Simulation summary

PbNb2CF2 (P-3m1), wavelength: 633, thickness: 10 by PBEsol, for the best-conducting or the mean polarisation -> lowest plasmon energy for the electric field along the most conductive direction or averaged over directions 4.74 eV
LiIn3Bi (Cm) by r2SCAN+rVV10, for the best-conducting or the mean polarisation -> lowest plasmon energy for the electric field along the most conductive direction or averaged over directions 11.18 eV
InTe (P6_3/mmc) by r2SCAN+rVV10, for the best-conducting or the mean polarisation -> lowest plasmon energy for the electric field along the most conductive direction or averaged over directions 14.15 eV
Sn2SbTe (R-3m) by r2SCAN, for the best-conducting or the mean polarisation -> lowest plasmon energy for the electric field along the most conductive direction or averaged over directions 15.12 eV
Li4AgH3 (R-3m) by r2SCAN, for the best-conducting or the mean polarisation -> lowest plasmon energy for the electric field along the most conductive direction or averaged over directions 2.72 eV
Bi2Te (P-3m1) by r2SCAN, for the best-conducting or the mean polarisation -> lowest plasmon energy for the electric field along the most conductive direction or averaged over directions 5.45 eV
BaPt2P2 (P4/mmm) by r2SCAN+rVV10, for the best-conducting or the mean polarisation (remark: above a zero of ε1 at 1.89 eV that is too damped to count) -> lowest plasmon energy for the electric field along the most conductive direction or averaged over directions 13.10 eV
K2Au (Fm-3m) by r2SCAN, for the best-conducting or the mean polarisation -> lowest plasmon energy for the electric field along the most conductive direction or averaged over directions 2.63 eV
MgIr2Al2 (I4/mmm) by r2SCAN+rVV10, for the best-conducting or the mean polarisation (remark: above a zero of ε1 at 1.64 eV that is too damped to count) -> lowest plasmon energy for the electric field along the most conductive direction or averaged over directions 21.81 eV
Li2Hg2Zn (P4/m) by r2SCAN, for the best-conducting or the mean polarisation -> lowest plasmon energy for the electric field along the most conductive direction or averaged over directions 9.65 eV
TiNbS6 (Pm) by r2SCAN, for the best-conducting or the mean polarisation -> lowest plasmon energy for the electric field along the most conductive direction or averaged over directions 8.25 eV
Sr2Cu2Tl (R-3m), wavelength: 555, thickness: 10 by PBEsol, for the best-conducting or the mean polarisation -> lowest plasmon energy for the electric field along the most conductive direction or averaged over directions 8.19 eV
Th2SiP (R-3m) by r2SCAN, for the best-conducting or the mean polarisation -> lowest plasmon energy for the electric field along the most conductive direction or averaged over directions 1.01 eV
TaSeS (P2_1/m) by r2SCAN, for the best-conducting or the mean polarisation -> lowest plasmon energy for the electric field along the most conductive direction or averaged over directions 21.01 eV
Li3Ge (R-3m) by r2SCAN, for the best-conducting or the mean polarisation (remark: above a zero of ε1 at 1.47 eV that is too damped to count) -> lowest plasmon energy for the electric field along the most conductive direction or averaged over directions 13.16 eV
Na2Sr2Hg (I4/mmm) by r2SCAN, for the best-conducting or the mean polarisation -> lowest plasmon energy for the electric field along the most conductive direction or averaged over directions 4.37 eV
NpTc3C (Pm-3m) by r2SCAN, for the best-conducting or the mean polarisation (remark: above a zero of ε1 at 1.49 eV that is too damped to count) -> lowest plasmon energy for the electric field along the most conductive direction or averaged over directions 12.84 eV
LuSiI (P-3m1) by r2SCAN+rVV10, for the best-conducting or the mean polarisation -> lowest plasmon energy for the electric field along the most conductive direction or averaged over directions 16.95 eV
Li2In3 (P4/mmm) by r2SCAN, for the best-conducting or the mean polarisation -> lowest plasmon energy for the electric field along the most conductive direction or averaged over directions 11.47 eV
YBrF (P4/nmm) by r2SCAN, for the best-conducting or the mean polarisation -> lowest plasmon energy for the electric field along the most conductive direction or averaged over directions 2.98 eV
Pt2In6Te (I4/mmm), wavelength: 800, thickness: 10 by PBE, for the best-conducting or the mean polarisation -> lowest plasmon energy for the electric field along the most conductive direction or averaged over directions 11.92 eV
CaMgAu (Pnma) by r2SCAN, for the best-conducting or the mean polarisation -> lowest plasmon energy for the electric field along the most conductive direction or averaged over directions 4.24 eV
ScMg3Pt4 (Im-3m) by r2SCAN, for the best-conducting or the mean polarisation (remark: above a zero of ε1 at 3.77 eV that is too damped to count) -> lowest plasmon energy for the electric field along the most conductive direction or averaged over directions 13.91 eV
LuNiSn4 (Cmcm) by r2SCAN, for the best-conducting or the mean polarisation -> lowest plasmon energy for the electric field along the most conductive direction or averaged over directions 14.53 eV
Ac2SnTe4Se3 (Ama2), wavelength: 633, thickness: 10 by r2SCAN+rVV10, for the best-conducting or the mean polarisation (remark: above a zero of ε1 at 2.20 eV that is too damped to count) -> lowest plasmon energy for the electric field along the most conductive direction or averaged over directions 13.89 eV
Ca3In10Sb2Te (P4/mmm) by r2SCAN, for the best-conducting or the mean polarisation -> lowest plasmon energy for the electric field along the most conductive direction or averaged over directions 12.13 eV
Tl2TaMoS4 (P-6m2) by r2SCAN, for the best-conducting or the mean polarisation -> lowest plasmon energy for the electric field along the most conductive direction or averaged over directions 1.68 eV
LuCd2 (P6/mmm), wavelength: 550, thickness: 10 by r2SCAN+rVV10, for the best-conducting or the mean polarisation -> lowest plasmon energy for the electric field along the most conductive direction or averaged over directions 5.30 eV
Y2Mo3Sn4 (P2_1/c), wavelength: 190, thickness: 10 by r2SCAN, for the best-conducting or the mean polarisation (remark: above a zero of ε1 at 0.11 eV that is too damped to count) -> lowest plasmon energy for the electric field along the most conductive direction or averaged over directions 16.64 eV
Sc3CoC4 (Immm) by r2SCAN, for the best-conducting or the mean polarisation -> lowest plasmon energy for the electric field along the most conductive direction or averaged over directions 21.83 eV
PdCu4Al2 (I4/mmm), wavelength: 800, thickness: 10 by PBEsol, for the best-conducting or the mean polarisation (remark: above a zero of ε1 at 4.67 eV that is too damped to count) -> lowest plasmon energy for the electric field along the most conductive direction or averaged over directions 16.09 eV
ordered Mg0.5Zn0.5 (P6_3/mmc) by r2SCAN, for the best-conducting or the mean polarisation -> lowest plasmon energy for the electric field along the most conductive direction or averaged over directions 12.04 eV